Computed values

compound	space group	theory	result
GaIr4MgSc2	P4/mmm	r2SCAN meta-GGA	interband ε2 (3 eV) 12; interband ε2 (5 eV) 16
PdNb3Ta4	P4/mmm	r2SCAN meta-GGA	interband ε2 (0.5 eV) 104; interband ε2 (0.75 eV) 74; interband ε2 (1 eV) 51; interband ε2 (1.25 eV) 38; interband ε2 (1.5 eV) 26; interband ε2 (2 eV) 19
BiGa3Pd4Sr2	P-4m2	r2SCAN meta-GGA	interband ε2 (0.5 eV) 93; interband ε2 (0.75 eV) 59; interband ε2 (1 eV) 37; interband ε2 (1.25 eV) 31; interband ε2 (1.5 eV) 25; interband ε2 (2 eV) 9.5
Ta2Rh3Zn	P-3m1	r2SCAN meta-GGA	interband ε2 (0.5 eV) 98; interband ε2 (0.75 eV) 71; interband ε2 (1 eV) 52; interband ε2 (1.25 eV) 29; interband ε2 (1.5 eV) 26; interband ε2 (2 eV) 19
La8Si5Bi	I-4	r2SCAN meta-GGA	interband ε2 (0.5 eV) 18; interband ε2 (0.75 eV) 23; interband ε2 (1 eV) 26; interband ε2 (1.25 eV) 22; interband ε2 (1.5 eV) 18; interband ε2 (2 eV) 14
Ir6NbHf	P4/mmm	r2SCAN meta-GGA	interband ε2 (0.5 eV) 32; interband ε2 (0.75 eV) 26; interband ε2 (1 eV) 30; interband ε2 (1.25 eV) 38; interband ε2 (1.5 eV) 23; interband ε2 (2 eV) 25
Cu2ScYGe2	P-3m1	r2SCAN meta-GGA	interband ε2 (0.5 eV) 27; interband ε2 (0.75 eV) 30; interband ε2 (1 eV) 35; interband ε2 (1.25 eV) 21; interband ε2 (1.5 eV) 24; interband ε2 (2 eV) 16
Al8Cu4Th	I4/mmm	r2SCAN meta-GGA	interband ε2 (3 eV) 17; interband ε2 (5 eV) 7.5